DFT results

stepped silicon (001)-(2×1) surface, rebonded SB edge structure, all other surface sites capped by H, reaction Al(CH3)3(g) → Al(CH3)2* + CH3* (dissociative adsorption) at two neighbouring rebonded atoms at a step's foot (bare Si and bare Si), 4.73 nm² simulation cell; HSE06-D3(BJ)//r2SCAN+rVV10 (remark: not checked against measurements); adsorption energy before reaction (negative if bound): -0.99 eV; energy of the product relative to the separated reactants: -2.95 eV
α-cristobalite SiO2(101) with 4.9 single Si-OH groups per nm², etch step (*O)3Si(OH) + H2O(g) → (*O)2Si(OH)2 + *OH (H2O breaking the Si-O back bond), in-plane supercell area: 1.63 nm2; ωB97M-V//r2SCAN+rVV10 with a CCSD(T) cluster correction (remark: not checked against measurements); adsorption energy before reaction (negative if bound): -0.66 eV; E(product) − E(separated reactants): 0.40 eV